compound; space group; method; λep including spin-orbit effects
Ir3Cu; Pm-3m, cubic; linear response in PBEsol, with spin-orbit coupling; 1.12
Nb2Te2S; P21/m, monoclinic; linear response in PBEsol, with spin-orbit coupling; 0.45
Ta2Ru3Pd3; Pmmm, orthorhombic; linear response in PBEsol, with spin-orbit coupling; 0.30
Ca3Pt7B2; R-3m, rhombohedral; linear response in PBEsol, with spin-orbit coupling; 0.14